First-principles data

Q: What does r²SCAN give for Ni3Si [Pm-3m] (at 1.5 GPa) (remark: doubtful)?
A: The ρ(300 K) is 36.4 μΩ cm.
Experimentally, Ni3Si (Pm-3m) at ambient pressure has a resistivity of 93 μΩ cm (293 K).

Q: What does PBE0@PBE give for zinc-blende CdS [F-43m]?
A: The theoretical minimum direct band gap is 2.750 eV.
When it is measured, the band gap is 2.4 eV (zincblende, 300 K, direct).